DFT results

crystal, symmetry, case, method, remark, result
MgBeZn2Te4, "P3m1, no. 156", "neutral missing tellurium atom (next to 3 Mg and 1 Zn), 32-atom cell, from the pure elements", PET-OMAD-S (machine-learned potential), -, formation energy E_f 2.75 eV
BaCuAsS4, "I-4, no. 82", "neutral arsenic on the copper site, 28-atom cell, from the pure elements", DFT (LDA), doubtful: it includes the strain energy of another functional's geometry, formation energy E_f 1.13 eV
LiRh4GaO8, "F-43m, no. 216", "neutral gallium on the rhodium site, 56-atom cell", DFT-r2SCAN, -, average nearest-neighbor outward relaxation at the defect site -0.048 angstrom; max. displacement of host atoms 0.065 angstrom
NbW, Cmmm, "(010) surface, 4.5 Å film", r2SCAN+rVV10, -, workfunction 4.69 eV
PdPtIn2, "P4/mmm, no. 123", -, DFT-PBEsol, -, V/N 17.3 Å^3/atom
AlBN2, R3m, -, DFT-HSE06, -, unit-cell parameter a 2.841 angstrom; lattice constant c 13.95 angstrom; density 3.361 g/cc; nearest-neighbor distance averaged over all atoms 1.638 angstrom; minimum atomic pair distance r_min 1.517 angstrom
MnCr3Ga2, "Amm2, no. 38", -, MACE-MPA-0 (machine-learned potential), -, formation energy per atom -0.09 eV atom⁻¹
Ba2Pt4Ga3Sn, "P-4m2, no. 115", "neutral helium in an interstitial position, 30-atom cell, from the pure elements", PET-MAD-S 1.6 (machine-learned potential), -, formation energy E_f 1.57 eV
RuCo2Cu2Al5, "Amm2, no. 38", -, DFT-PBEsol, -, electronic density of states near the Fermi level (within about 0.4 eV) 0.453 states/eV per atom; spin polarization near the Fermi level -7.38 %; G_VRH 80.84 GPa; Young's modulus (Voigt–Reuss–Hill average) 209.5 GPa; frequency of the highest optical mode at Γ in the computed cell 392.2 1/cm; maximum local spin moment 0.429 μ_B
Sc4C2F, "R-3m, no. 166", "(11-20) surface, 4.9 Å film", DFT-PBEsol, -, electronic density of states near the Fermi level (within about 0.2 eV) 0.829 states/eV per atom
modified-fluorite RuO2, -, -, OFR2, -, electronic density of states near the Fermi level (within about 0.4 eV) 0.538 states/eV per atom
Pd3ZnIn2, P4/mmm, -, DFT-r2SCAN, -, formation energy per atom -0.56 eV atom⁻¹
ScGa3N4, P-43m, -, RPA@r2SCAN, -, mixing energy relative to ScN and GaN in the F-43m structure 77.28 meV per atom
Mg2SnGe3O6, "Cm, no. 8", -, DFT-HSE06, -, computed Eg 2.61 eV
RbYbO2, "R-3m, no. 166", "nitrogen replacing oxygen, 1 in 14", DFT-HSE06, doubtful: it includes the strain energy of another functional's geometry, substitutional energy 5.48 eV
matlockite-type BaFCl, "P4/nmm, no. 129", "(100) surface, 8.7 Å film", DFT-HSE06, -, computed Eg (direct) 6.243 eV
Zr3VTe8, R-3m, "Sb substituting for Te (next to 1 V and 2 Zr), 1 in 16", MACE-MPA-0 (machine-learned potential), doubtful: it includes the strain energy of another functional's geometry, substitutional energy 1.29 eV
Ga2SiGeO6, "P31m, no. 157", -, HSE06+BSE, -, refractive index at 589 nm including excitonic effects 1.931
Zr5Sn3C, "P63/mcm, no. 193", "neutral missing zirconium atom (17-fold site), 36-atom cell, from the pure elements", DFT-PBEsol, -, formation energy E_f 4.39 eV
KLaS2, "R-3m, no. 166", "(11-20) surface, 4.2 Å film", DFT-PBEsol, -, computed Eg (direct) 2.944 eV
KFeCl4, "P21/c, no. 14", "(001) surface, 4.9 Å film", DFT (LDA), -, valence band maximum below the vacuum level 7.23 eV
PbCd3Se2Te2, Pm, "neutral Te-on-Pb antisite, 32-atom cell, from the pure elements", DFT-HSE06, -, formation energy E_f 1.86 eV
KLi2LuSb2, "P-3m1, no. 164", -, PET-OMAD-S (machine-learned potential), -, formation energy per atom -0.70 eV atom⁻¹
FeSN, "Pmn21, no. 31", -, DFT-PBEsol, -, computed Eg 0.00 eV